Computed values

Crystal & Case & Theory & Remark & Result \\
\hline
dissociation of adsorbed SiCl3I into adsorbed SiCl3 and I on the Si-terminated (111) surface of C54-phase TiSi2 with 8.8 preadsorbed Si atoms per nm² & 1.36 nm² surface supercell & harmonic transition-state theory on RPBE//rev-vdW-DF2 & the reactant is unbound in this method, so this means little & log10 k_fwd (s⁻¹) at 200 °C 4.4; log10 k_fwd (s⁻¹) at 300 °C 5.8; log10 k_fwd (s⁻¹) at 400 °C 6.8 \\
the reaction CH3N(CH)NH* → CH3N(CH)N* + H* on Pt(111) & - & harmonic transition-state theory on r²SCAN+rVV10//rev-vdW-DF2 & the same calculation in rev-vdW-DF2 missed its lab check on barriers & log10 k_fwd (s⁻¹) at 200 °C 4.9; log10 k_fwd (s⁻¹) at 300 °C 6.4; log10 k_fwd (s⁻¹) at 400 °C 7.4; log10(k_rev/s⁻¹) at 300 °C, per site at unit coverages 6.1 \\
elementary step RuF5* + Si* → RuF4* + SiF* on Ru(0001) & - & harmonic transition-state theory on RPBE//rev-vdW-DF2 & - & log10 of the forward rate coefficient in s⁻¹ per surface site at 200 °C, for unit coverages of the reactants 8.2; log10 of the forward rate coefficient in s⁻¹ per surface site at 300 °C, for unit coverages of the reactants 9.0; log10 of the forward rate coefficient in s⁻¹ per surface site at 400 °C, for unit coverages of the reactants 9.6; log10(k_rev/s⁻¹) at 300 °C, per site at unit coverages -6.7 \\
loss of Cl from Al(CH3CH(CH2)CH3)3Cl* to form Al(CH3CH(CH2)CH3)3* + Cl* on the CoAl(110) facet with a mixed aluminum–cobalt top layer & - & harmonic transition-state theory on r²SCAN+rVV10//rev-vdW-DF2 & the same calculation in rev-vdW-DF2 missed its lab check on barriers; the program warned about an electronic state; the barrier may be too low, as DFT didn't follow the whole path; the slab's lower magnetic state isn't used & log10 k_fwd (s⁻¹) at 200 °C 10.0; log10 k_fwd (s⁻¹) at 300 °C 10.5; log10 k_fwd (s⁻¹) at 400 °C 10.9; log10(k_rev/s⁻¹) at 300 °C, per site at unit coverages 4.6 \\